[PET-OMAD-S (machine-learned potential)] InLa₃O [R3̄m, rhombohedral], In-site Tl, substituted fraction x = 1/7: substitution energy = 0.2 eV
[LAK] CdSr₂AsSb [Cmc2₁, orthorhombic], Sb-site Se, substituted fraction x = 1/6 (remark: doubtful: it includes the strain energy of another functional's geometry): substitution energy = -0.8 eV
[BLYP] MgSeO₄ [I4̄, tetragonal], Se-site vanadium, substituted fraction x = 1/8 (remark: doubtful: it includes the strain energy of another functional's geometry): substitution energy = -7.2 eV
[SCAN] Pb2CdSeTe2 [P-3m1], Sb substituting for Te, 1 in 8 (remark: doubtful: it includes the strain energy of another functional's geometry): substitution energy = 1.4 eV
[r2SCAN+SOC] ZnPt₆Sc [P4/mmm, tetragonal], Zn-site Ga, substituted fraction x = 1/4 (remark: doubtful: it includes the strain energy of another functional's geometry): substitution energy = -0.3 eV
[HSE] SnHgLi₂Te₄ [I4̄2m, tetragonal], Hg-site Au, substituted fraction x = 1/4 (remark: doubtful: it includes the strain energy of another functional's geometry): substitution energy = 1.3 eV
[PET-OMat-S (machine-learned potential)] Pd₆FeHf [P6₃/mmc, hexagonal], Pd-site Au (site 2 of 2), substituted fraction x = 1/24: substitution energy = 0.3 eV
[GGA-PBEsol] Sn₂Pb₃S₄Se [C2, monoclinic], Pb-site Bi (site 3 of 3), substituted fraction x = 1/15 (remark: doubtful): substitution energy = 0.6 eV
[r²SCAN] Al₂GaP₂Sb [I4̄m2, tetragonal], Ga-site In, substituted fraction x = 1/5: substitution energy = 0.1 eV
[rev-vdW-DF2] TaWMo2Se8 [Imm2], Al substituting for Mo, 1 in 4 (remark: doubtful: it includes the strain energy of another functional's geometry): substitution energy = 2.5 eV
[HSE] Zn₃NiZr₄ [P4/mmm, tetragonal], Zn-site Cd (site 2 of 2), substituted fraction x = 1/12 (remark: doubtful: the cells may differ in a second way, such as a distortion that only some of them made, so their differences needn't come from the stated change): substitution energy = 0.4 eV
[r²SCAN] orthorhombic MgSiN₂ [Pna2₁, orthorhombic], Mg-site Na, substituted fraction x = 1/8: substitution energy = 3.6 eV